Simulation summary

compound & symmetry & system & theory & remark & result \\
\hline
NiSi & Pmmn & - & PBE & - & mean density of states in a window of roughly ±0.4 eV centred on E$_F$ 0.276 states/eV per atom \\
copper disulphide & Pa$\bar{3}$ & - & PBE+D3(BJ) & - & mean density of states in a window of roughly ±0.4 eV centred on E$_F$ 0.486 states/eV per atom \\
ReMoP$_2$I$_2$ & Pmc2$_1$ & - & optB88-vdW & - & mean density of states in a window of roughly ±0.4 eV centred on E$_F$ 0.606 states/eV per atom \\
Ga2NP & P3m1 & neutral Cu interstitial, 36-atom cell & PBE+D3(BJ) & - & mean density of states in a window of roughly ±0.4 eV centred on E$_F$ 0.076 states/eV per atom \\
Hf$_3$Ge$_2$ & P4/mbm & Mo-for-Hf substitution (Mo$_{\mathrm{Hf}}$) (6-fold site), site fraction 1/18 & PBEsol & - & mean density of states in a window of roughly ±0.4 eV centred on E$_F$ 0.575 states/eV per atom \\
Ti$_2$ZrCN$_2$ & I4mm & - & PBEsol & - & mean density of states in a window of roughly ±0.4 eV centred on E$_F$ 0.316 states/eV per atom \\
Ag$_3$In & P$\bar{3}$m1 & neutral In-on-Ag antisite defect (In$_{\mathrm{Ag}}$) (next to 12 Ag), supercell of 36 atoms & r2SCAN & - & mean density of states in a window of roughly ±0.4 eV centred on E$_F$ 0.296 states/eV per atom \\
LiPdGa$_2$ & Fm$\bar{3}$m & Au-for-Pd substitution (Au$_{\mathrm{Pd}}$), site fraction 1/8 & PBE & doubtful: the k-mesh, or the interpolation on it, may be too coarse & mean density of states in a window of roughly ±0.4 eV centred on E$_F$ 0.239 states/eV per atom \\
W3Mo2Ge4Si6 & I4mm & - & LDA & - & mean density of states in a window of roughly ±0.4 eV centred on E$_F$ 0.207 states/eV per atom \\
HfMoN2 & P3m1 & Na substituting for Hf, 1 in 9 & PBEsol & - & mean density of states in a window of roughly ±0.4 eV centred on E$_F$ 0.508 states/eV per atom \\
In$_2$GaAsP$_2$ & P4mm & - & PBE & - & mean density of states in a window of roughly ±0.4 eV centred on E$_F$ 0.377 states/eV per atom; mixing enthalpy with respect to P4mm In$_3$AsP$_2$ and P4mm Ga$_3$AsP$_2$ 41.16 meV atom⁻¹ \\
LaFe$_4$P$_{12}$ & Im$\bar{3}$ & neutral Fe-site vacancy (V$_{\mathrm{Fe}}$), supercell of 34 atoms & PBEsol & - & mean density of states in a window of roughly ±0.4 eV centred on E$_F$ 0.221 states/eV per atom \\
A15 Nb$_3$Pb & - & Bi-for-Pb substitution (Bi$_{\mathrm{Pb}}$), site fraction 1/8 & r2SCAN & doubtful & mean density of states in a window of roughly ±0.4 eV centred on E$_F$ 0.907 states/eV per atom \\
GST-124 & R$\bar{3}$m & neutral Ge-site vacancy (V$_{\mathrm{Ge}}$), supercell of 28 atoms & PBE & - & mean density of states in a window of roughly ±0.4 eV centred on E$_F$ 0.458 states/eV per atom \\
HfTiSSe$_3$ & P3m1 & As-for-Se substitution (As$_{\mathrm{Se}}$) (site 3 of 3), site fraction 1/12 & PBE+D3(BJ) & - & mean density of states in a window of roughly ±0.4 eV centred on E$_F$ 0.240 states/eV per atom \\
B2 LiHg & - & Pb-for-Hg substitution (Pb$_{\mathrm{Hg}}$), site fraction 1/16 & LDA & - & mean density of states in a window of roughly ±0.4 eV centred on E$_F$ 0.312 states/eV per atom \\
PbTiSe$_3$ & R3m & Nb-for-Ti substitution (Nb$_{\mathrm{Ti}}$), x_Nb = 25% & rev-vdW-DF2 & - & mean density of states in a window of roughly ±0.4 eV centred on E$_F$ 0.493 states/eV per atom \\
Zr$_2$Sn$_6$AsTe$_{15}$ & R3m & - & PBE & - & mean density of states in a window of roughly ±0.4 eV centred on E$_F$ 0.574 states/eV per atom \\
TaW$_5$Mo$_2$ & Pm & - & r2SCAN & - & mean density of states in a window of roughly ±0.4 eV centred on E$_F$ 0.414 states/eV per atom \\
monoclinic WMoP2As2 & Cm, No. 8 & neutral Mo vacancy, 36-site supercell & PBEsol & - & mean density of states in a window of roughly ±0.4 eV centred on E$_F$ 0.277 states/eV per atom \\
half-Heusler MgCuSb & F$\bar{4}$3m & Cd-for-Cu substitution (Cd$_{\mathrm{Cu}}$), site fraction 1/8 & revPBE & - & mean density of states in a window of roughly ±0.4 eV centred on E$_F$ 0.158 states/eV per atom \\
NbO2 & C2/m & - & PBE & - & mean density of states in a window of roughly ±0.4 eV centred on E$_F$ 0.312 states/eV per atom \\
heptascandium decachloride & C2/m & P-for-Cl substitution (P$_{\mathrm{Cl}}$) (site 2 of 5), site fraction 1/20 & AM05 & - & mean density of states in a window of roughly ±0.4 eV centred on E$_F$ 0.595 states/eV per atom \\
CoPdNi & P3m1 & neutral Ni-site vacancy (V$_{\mathrm{Ni}}$), supercell of 27 atoms & PBEsol & - & mean density of states in a window of roughly ±0.4 eV centred on E$_F$ 1.208 states/eV per atom; DOS spin polarization near E$_F$ -66.51 %; M$_{tot}$ per cell 24.67 Bohr magnetons; largest local magnetic moment (spin contribution) 1.936 Bohr magnetons \\